Computed values

## Mo5Ge3 (molybdenum germanide) in P63/mcm, No. 193
BEEF-vdW results
lattice constant a: 7.465 Å
lattice constant c: 5.147 Å